DFT results

formula & symmetry & case & method & remark & result \\
\hline
EtCp adlayer on Co/Si-terminated CoSi(100) & - & 1.17 nm² cell & RPBE//rev-vdW-DF2 & not checked against measurements & E_form per adsorbate (mean, 0.9 nm⁻², reference states CH4(g), H2(g)) 7.87 eV; E_form per adsorbate (mean, 1.7 nm⁻², reference states CH4(g), H2(g)) 7.95 eV; E_form per adsorbate (mean, 2.6 nm⁻², reference states CH4(g), H2(g)) 8.37 eV; E_form per adsorbate (mean, 3.4 nm⁻², reference states CH4(g), H2(g)) 8.58 eV; E_form per adsorbate (mean, 4.3 nm⁻², reference states CH4(g), H2(g)) 8.96 eV; E_form per adsorbate (mean, 5.1 nm⁻², reference states CH4(g), H2(g)) 9.29 eV \\
a parallel bilayer of MoS2 sliding from AbA BcB to AbA CaC stacking & - & at +1% biaxial strain, sites lettered from the bottom, anions in capitals & LDA & not checked against measurements; the LDA lacks long-range dispersion & interlayer cohesive energy 13.00 meV/Å^2 \\
dissociative electron capture by CuF(NH2) in the gas phase giving CuF + NH2⁻ & - & - & CCSD(T)//ωB97X-D3(BJ) & not checked against measurements & thermochemical threshold at 0 K 1.84 eV \\
gas-phase dissociation CoMe(CO)4⁺ → Co(CO)4 + CH3⁺ & - & - & ωB97M-V//ωB97X-D3(BJ) & not checked against measurements; the double hybrid and the other functionals disagree & fragmentation energy at 0 K 4.00 eV \\
Ta diffusion along the (10-11)[1-210] symmetric tilt grain boundary in hcp Ru & - & - & r2SCAN & this method missed its lab check & energy of the segregated solute minus that at its most stable site in bulk Ru -0.37 eV \\
Zn substituting for Ni at the (110) twin boundary in MnP-type NiSi & - & 1.47 solute atoms per nm² & PBEsol & not checked against measurements & energy of segregation from the same kind of site in bulk NiSi to the most stable site (negative if bound) -0.50 eV \\
alpha-Al2O3 & R-3c & Cl on O's site next to interstitial H, charge +1, spin 1/2, about C1 symmetry, nucleus: O with 4 Al at 1.78 to 1.97 Å, 2.09 Å from the atom with the most spin & HSE06 & this charge is never the stable one & ¹⁷O A_iso -31.4 MHz; anisotropic ¹⁷O hyperfine coupling constant b (A∥ = a + 2b) -9.37 MHz; CQ(¹⁷O) 2.02 MHz; asymmetry parameter η 0.58; net spin within the atom's Voronoi cell 0.050 electrons; PAW-sphere s spin population of the atom 0.004 electrons \\
amorphous InGaZnO4 (a-InGaZnO4) & - & Zn atom (bonded to 4 O; 3.66 Å from the defect) (the lower in shift of 2 such) at interstitial H (charge -1; as H on metal; nearest metals Ga at 1.6 Å, Ga at 2.1 Å, Zn at 3.3 Å, In at 3.3 Å and Ga at 3.3 Å) & r2SCAN & not checked against measurements; a learned potential made the glass; usually not the lowest form at this charge; without the cell's charged background, about 0.2 eV higher per unit of positive charge; with the core hole its sign may differ & initial-state Zn 1s core-level binding energy shift relative to the Zn average in the defect-free film -0.35 eV; Zn 1s BE shift (initial state only, same atom, defective minus pristine) -0.14 eV \\
gaseous WF5(OH) & - & name: pentafluoro(hydroxo)tungsten & binary-encounter-Bethe (BEB) theory on Hartree-Fock orbitals with an ωB97M-V threshold & not checked against measurements; Hartree-Fock's electronic state may differ from DFT's & electron-impact total ionization cross section (TICS) at 15 eV 0.0453 Å²; electron-impact total ionization cross section (TICS) at 20 eV 0.584 Å²; electron-impact total ionization cross section (TICS) at 30 eV 3.35 Å²; electron-impact total ionization cross section (TICS) at 50 eV 6.71 Å²; electron-impact total ionization cross section (TICS) at 70 eV 8.29 Å²; electron-impact total ionization cross section (TICS) at 100 eV 9.18 Å² \\
phosphorus-doped oxide (PSG) with 1 P per 8 Si (Si32P4O74 cell) & - & reaction P=O + NH3 → P(NH2)-OH of one molecule with one P=O bond, at one 1.45 Å bond picked as typical, with the attacked P bonded to 4 O, and the double bond's O to 1 P & r²SCAN+rVV10 & the glass is a bond-switching model & ZPE(pre-reaction complex) − ZPE(free molecule) − ZPE(empty glass) 0.05 eV; zero-point energy correction to the transition-state energy relative to the free gas and the empty glass -0.01 eV \\
tetragonal rutile SnO2 & - & point defect Sb_Sn & HSE06 & - & nearest-neighbour distance dNN of Sb (neighbour: O), charge +1 1.99 Å; displacement of Sb from the lattice site in charge state +1 0.00 Å \\
gas-phase dissociative ionization e⁻ + BHMe → BMe⁺ + H + 2 e⁻ & - & - & CCSD(T)//ωB97X-D3(BJ) & not checked against measurements & thermochemical threshold at 0 K 11.90 eV \\
product complex of the gas-phase silylation Pt(CH3)3Cp + SiH4 → Pt(SiH3)(CH3)3 + CpH & - & singlet & PBE0-D3(BJ)//ωB97X-D3(BJ) & not checked against measurements & ΔH_298 with respect to the isolated reactants -23.1 kJ/mol \\
bare Cu(111) & - & reaction HfCp(NMe2)3 → Hf(C5H5)(NMe2)2* + NMe2* (HfCp(NMe2)3 = (cyclopentadienyl)tris(dimethylamido)hafnium) at a full inhibitor layer of CF3COOH (bound by CF3COOH → C2O2F3* + ½ H2; 6.1 per nm²), 1.48 nm² cell & optB88-vdW//r²SCAN+rVV10 & not checked against measurements; a lower path may exist; from a constrained structure, not a true saddle; the adsorbed precursor is ionized, so this holds only at about one per cell; the inhibitors move aside, over an unknown barrier & activation energy Ea referenced to the adsorbed state 6.10 eV \\
adsorbed NH2 on bare Ti(0001) & - & coverage 0.84 per nm², reacted: split into NH (on Ti) and H (on Ti), 1 N-H bond opened & r²SCAN+rVV10 & this method missed its lab check; the slab's magnetism is unchecked; the slab's magnetism is probably much exaggerated; other products may be lower & reactive adsorption energy from the gas (negative if exothermic) -6.07 eV \\
TaRhTe4 & Pmn21, orthorhombic & r2SCAN structure, axes a < b < c & r2SCAN & without dispersion, so weakly bound layers or chains may lie too far apart; its Fermi surface is small, so slight doping could change this greatly & ρ₀λ product along a (constant mean free path approximation) 90.6 ×10⁻¹⁶ Ω m²; resistivity–mean free path product for transport along b, constant-λ approximation 511 ×10⁻¹⁶ Ω m²; (ρ₀λ)_c, constant mean free path 378 ×10⁻¹⁶ Ω m²; ρ0λ from the directionally averaged conductivity in the constant-mean-free-path approximation 192 ×10⁻¹⁶ Ω m² \\